Simulation summary

substitutional F at the O site in a-InGaZnO with In:Ga:Zn = 4:1:1
functional: r²SCAN
remark: a learned potential made the glass; not checked against measurements; some sites trap no further electrons; some of its traps are shallow in r2SCAN, and may ionise in a larger cell
standard deviation over sites of the transition level (+1/-1): 0.35 eV

H interstitial in amorphous Ga-Zn-O (Ga:Zn = 2:1)
functional: DD-PBE0
remark: a learned potential made the glass; not checked against measurements
standard deviation over sites of the transition level (+1/-1): 0.20 eV
standard deviation over sites of the transition level (+1/-1, after any downhill hop at each charge): 0.21 eV
standard deviation over sites of the transition level (+1/-1, counting only the hydride at -1): 0.21 eV

F on O's site in amorphous In-Ga oxide (In:Ga = 2:1)
functional: HSE06
remark: a learned potential made the glass; not checked against measurements; some of its traps are shallow in r2SCAN, and may ionise in a larger cell
standard deviation over sites of the transition level (+1/-1): 0.36 eV

O vacancy occupied by a single H atom in amorphous In-Ga-Zn-O (In:Ga:Zn = 1:2:1)
functional: DD-PBE0
remark: a learned potential made the glass; not checked against measurements; some of its traps are shallow in r2SCAN, and may ionise in a larger cell
standard deviation over sites of the transition level (+1/-1): 0.33 eV
standard deviation over sites of the transition level (+1/-1, after any downhill hop at each charge): 0.29 eV

O vacancy capturing one H in amorphous Ga-Zn-O (Ga:Zn = 1:2)
functional: r²SCAN
remark: a learned potential made the glass; not checked against measurements; the RPA puts such levels lower in energy; some of its traps are shallow in r2SCAN, and may ionise in a larger cell
standard deviation over sites of the transition level (+1/-1): 0.20 eV
standard deviation over sites of the transition level (+1/-1, after any downhill hop at each charge): 0.28 eV

O vacancy capturing one H in amorphous Ga-Zn-O (Ga:Zn = 5:1)
functional: HSE06
remark: a learned potential made the glass; not checked against measurements; the RPA puts such levels lower in energy
standard deviation over sites of the transition level (+1/-1): 0.27 eV
standard deviation over sites of the transition level (+1/-1, after any downhill hop at each charge): 0.22 eV

substitutional Cl at the O site in a-InGaZnO with In:Ga:Zn = 5:1:6
functional: HSE06 (relaxed in HSE06)
remark: a learned potential made the glass; not checked against measurements; some sites trap no further electrons; some of its traps are shallow in r2SCAN, and may ionise in a larger cell
standard deviation over sites of the transition level (+1/-1): 0.40 eV

an O vacancy holding one H in amorphous In-Zn oxide (In:Zn = 1:2)
functional: HISS
remark: a learned potential made the glass; not checked against measurements; some of its traps are shallow in r2SCAN, and may ionise in a larger cell
standard deviation over sites of the transition level (+1/-1): 0.28 eV
standard deviation over sites of the transition level (+1/-1, after any downhill hop at each charge): 0.25 eV